Calculated properties

With HSE06 on r2SCAN geometries, we obtain for F-43m SiGe containing 7.3×10²⁰ cm⁻³ of O_Ge defects (3.12% of Ge sites) (ordered alloy, periodic array of neutral dopants, at the undoped r2SCAN lattice, site symmetry mm2, no spin-orbit coupling) (remark: not checked against measurements) an Ec(L) − E_CBM in the undoped host of 0.427 eV and a dopant-induced change in the L-valley offset from the conduction band edge of 0.080 eV. With HSE06 on r2SCAN+rVV10 geometries, we obtain for monoclinic (P21/c) HfO2 with Sc on 6.25% of the cation sites and Mo on 3.12% of the cation sites (stress-free, one quasi-random Hf29Sc2MoO64 cell) (remark: not checked against measurements) an E_HOMO − E_HOMO(polar Pca2_1 phase), anion-aligned of 0.04 eV and a CBO with respect to the polar Pca21 phase, aligned at the anions of -0.10 eV. With LC-ωPBE-D3(BJ)/SMD//B3LYP-D4, we obtain for the aqueous cleavage of the In-O bond of [In(OH)3-OSi(OH)3]⁻ (a cluster model of a silicate of In) by H3PO4 (3 further explicit waters, etchant at 1 mol/L, a path on which the metal first binds the new group) (remark: this method missed its lab check; a structure keeps a stray imaginary mode; the metal has fewer neighbors than in many solids, so may react far more easily than its film; the metal may hold too few waters; ωB97M-V's barriers on metals are below measured ones; forms with a further bridge, which can be much lower, were left out) a free energy of activation ΔG_act (25 °C, max. rise from reactants or any prior minimum) of 39.1 kJ/mol and a base-10 logarithm of the per-bond Eyring rate in s⁻¹ at 25 °C and an etchant concentration of 1 mol L⁻¹ of 6.0. Calculations on V_Si plus added H close to the interface between HfO2 and Si(001) (3.1 Å into the Si from interface 1, the upper (001) face of Si against HfO2) with r²SCAN (remark: one site in one model; the passivant doesn't stay bonded at the defect; its rebonding leaves an atom further out short of a bond; its depth differs with its charge; this method missed its lab check) yield a r(O-H) at charge +3 of 0.966 angstrom, a harmonic O-H stretch frequency at charge +3 of 3726 cm⁻¹, an anharmonic O-H stretch wavenumber, charge state +3 of 3540 cm⁻¹, a harmonic O-D stretch wavenumber at charge state +3 of 2712 cm⁻¹ and an anharmonic fundamental O–²H stretch wavenumber, charge state +3 of 2613 cm⁻¹.